* CuBi3S5 (C2/m): r2SCAN with spin–orbit coupling (remark: The undoped crystal's own electrons and holes change the coefficient by 10 μV/K or more up to 10¹⁹ per cm³ at 300 K, up to 10²⁰ at 600 K and up to 10²⁰ at 900 K, and the second set's often at heavier doping and lower temperature too. Those values, of which some even have their sign reversed, hang on the gap, and on giving electrons and holes the same relaxation time. r2SCAN usually makes a gap too narrow. HSE06 gives these bands a gap of 0.38 eV) undoped Seebeck coefficient (third, 300 K) -125 μV/K, undoped Seebeck coefficient (third, 600 K) -82 μV/K, undoped Seebeck coefficient (third, 900 K) -91 μV/K
* ordered CdTe0.75Se0.25 (Pmm2): HSE06 with spin–orbit coupling undoped Seebeck coefficient (600 K) -680 μV/K, undoped Seebeck coefficient (900 K) -452 μV/K
* orthorhombic black phosphorus: r2SCAN with spin–orbit coupling (remark: The undoped crystal's own electrons and holes change the coefficient by 10 μV/K or more up to 10¹⁹ per cm³ at 300 K, up to 10¹⁹ at 600 K and up to 10²⁰ at 900 K, and the second set's often at heavier doping and lower temperature too. Those values, of which some even have their sign reversed, hang on the gap, and on giving electrons and holes the same relaxation time. r2SCAN can close a real gap. HSE06 gives these bands a gap of 0.41 eV) undoped Seebeck coefficient (c, 300 K) 11 μV/K, undoped Seebeck coefficient (c, 600 K) 9 μV/K, undoped Seebeck coefficient (c, 900 K) -3 μV/K
* BeHg3Se4 (I-42m): HSE06 with spin–orbit coupling undoped Seebeck coefficient (600 K) -480 μV/K, undoped Seebeck coefficient (900 K) -317 μV/K
* orthorhombic silicon diphosphide (Pbam): r2SCAN with spin–orbit coupling undoped Seebeck coefficient (900 K) -504 μV/K
* AuBiOS (C2/m): HSE06 with spin–orbit coupling undoped Seebeck coefficient (third, 300 K) -95 μV/K, undoped Seebeck coefficient (third, 600 K) -102 μV/K, undoped Seebeck coefficient (third, 900 K) -99 μV/K
* AlCd2AgSe4 (I-42m): r2SCAN with spin–orbit coupling undoped Seebeck coefficient (a, 900 K) -585 μV/K, undoped Seebeck coefficient (c, 900 K) -606 μV/K
* Sr4As2O (I4/mmm): HSE06 with spin–orbit coupling undoped Seebeck coefficient (a, 900 K) -512 μV/K, undoped Seebeck coefficient (c, 900 K) -442 μV/K
* Ba6AsP3 (R3): HSE06 with spin–orbit coupling undoped Seebeck coefficient (900 K) -662 μV/K
* Ga2SiSe (I-42d): r2SCAN with spin–orbit coupling undoped Seebeck coefficient (a, 600 K) -452 μV/K, undoped Seebeck coefficient (a, 900 K) -297 μV/K, undoped Seebeck coefficient (c, 600 K) -585 μV/K, undoped Seebeck coefficient (c, 900 K) -365 μV/K
* Mg2Pt3O8 (C2/m): r2SCAN with spin–orbit coupling undoped Seebeck coefficient (900 K) -358 μV/K
* Ag3PSe4 (I-42m): r2SCAN with spin–orbit coupling (remark: The undoped crystal's own electrons and holes change the coefficient by 10 μV/K or more up to 10¹⁸ per cm³ at 600 K and up to 10¹⁹ at 900 K, and the second set's often at heavier doping and lower temperature too. Those values, of which some even have their sign reversed, hang on the gap, and on giving electrons and holes the same relaxation time. r2SCAN usually makes a gap too narrow. HSE06 gives these bands a gap of 1.29 eV) undoped Seebeck coefficient (a, 600 K) -328 μV/K, undoped Seebeck coefficient (a, 900 K) -214 μV/K, undoped Seebeck coefficient (c, 600 K) -423 μV/K, undoped Seebeck coefficient (c, 900 K) -269 μV/K